First-principles data

* AlInTe₃ (No. 9), (010) slab, 19.3-Å-thick slab: PBEsol+D3(BJ) (remark: doubtful: it includes the strain energy of another functional's geometry) surface energy 0.59 J/m²
* stannite CuInS₄Zn₂, (100) slab, 13.6-Å-thick slab: r2SCAN surface energy 1.06 J/m²